compound & symmetry & theory & result \\
\hline
Hg2GeBi4 & Pm & r2SCAN+rVV10 & crystallographic density Dx 9.84 g/cm^3; energy above the convex hull of competing phases 45 meV atom⁻¹; atomisation energy per atom 2.20 eV per atom; electronic density of states at the Fermi level N(EF) 0.16 per eV per atom \\
cubic Th4CoC3 & Pm-3m & r²SCAN & V/N 20 Å3/atom \\